| compound | space group | functional | remark | mean electron mass [electron masses] |
|---|---|---|---|---|
| Cu4Zn2Si2Se7S | Pm, no. 6 | r2SCAN | - | 0.15 |
| Rb5H4Cl | Immm | r2SCAN | - | 0.60 |
| Ba2SF2 | P-3m1 | r2SCAN | - | 0.82 |
| Cu2CdSiSeTe3 | Cm | r2SCAN | doubtful | 0.10 |